First-principles data

Task: estimate the r2SCAN meta-GGA result for Hf2PSe [R3m].
Answer: C11 200 GPa, C12 69.8 GPa, C13 106 GPa, C33 208 GPa, C44 76.5 GPa and C14 -20.9 GPa

Q: What does r2SCAN shifted to the HSE06 gap + SOC give for UTlRbO4 [I4mm]?
A: The lowest photon energy with direct absorption coefficient α_dir ≥ 1 μm⁻¹ is 3.79 eV, the calculated absorption onset energy minus bandgap is 0.57 eV, the lowest photon energy with direct absorption coefficient α_dir ≥ 10 μm⁻¹ is 4.43 eV, the α at 589 nm (direct transitions only) is 0.00 per μm and the ideal PCE at 0.5 μm absorber thickness (direct transitions only) is 0.4 %.

Task: estimate the r2SCAN meta-GGA result for AuCa5 [Pnma].
Answer: Au 5d orbital occupancy per atom 9.9 and EF-referenced center of mass of the occupied Au 5d partial DOS -4.90 eV

Q: What does r2SCAN meta-GGA give for Ga4Fe4La3 [I-43m]?
A: The V/N is 20.6 Å³ per atom.

Q: What does r2SCAN+U+rVV10 shifted to the HSE06 gap give for SnMnTl2Cl6 [R-3]?
A: The real part of the refractive index at 589 nm with the electric field perpendicular to c is 2.16 and the index of refraction along c at a wavelength of 589 nm is 2.10.

Q: What does r2SCAN+rVV10 give for MgBaGeSe4 [P21/m]?
A: The splitting of the top two valence bands is 0.41 eV.

Task: estimate the r2SCAN+U result for FeMg5O6 [C2/m].
Answer: hull distance 10 meV/atom and ρ 4.00 g/cc

Q: What does r2SCAN+rVV10 give for Sc2CaTe4 [Cmcm]?
A: The average Bader volume of Ca is 15.1 Å^3, the average Bader volume of Sc is 11.8 Å^3 and the average Bader volume of Te is 42.1 Å^3.

Q: What does r2SCAN meta-GGA give for ReCa2Na3O6 [C2/m]?
A: The abs(m_spin) on Re (SOC) is 0.89 Bohr magnetons.

Task: estimate the r2SCAN+rVV10 result for SnAgSb [F-43m].
Answer: modulus of rigidity (G) 5.6 GPa, Young modulus 16.3 GPa, Poisson ratio 0.46, ρ 7.46 g/cc, incompressibility K 64.0 GPa and A^U 11

Task: estimate the r2SCAN+U result for CrAsO4 [Cmmm].
Answer: average Bader volume of Cr 7.4 Å^3, average Bader volume of As 6.0 Å^3 and average Bader volume of O 10.9 Å^3

Task: estimate the r2SCAN+rVV10 result for BeCd3Te4 [P-43m].
Answer: modulus of rigidity (G) 17.6 GPa, Young modulus 46.8 GPa, Poisson ratio 0.33, ρ 5.71 g/cc, incompressibility K 46.4 GPa and A^U 0.68